Calculated properties

KNa2GdBr6 (No. 146) / HSE06, on the structure from r2SCAN+rVV10, of the electrons alone, at long wavelengths / birefringence 0.002 / refractive index 1.682
Ba4Pb3BiO12 (No. 10) / r2SCAN / density 8.17 g/cm³ / energy above competing phases -2 meV/atom / cohesive energy 4.60 eV/atom / states at Fermi level 0.05 per eV per atom [observed: BaPb0.75Bi0.25O3 (alloy, I4/mcm): density = 8.24 g/cm³]
Nb2NiSi2 (Immm), (110) surface, no spin / r2SCAN / surface energy 2.39 J/m2
Hf4Al3 (P6/mmm) / Ziman's formula (on r2SCAN's electron-phonon coupling, with PBEsol's spin-orbit correction) / rise of the phonon-limited resistivity with temperature at 300 K in r2SCAN, with any correction for spin-orbit coupling 0.363 % per K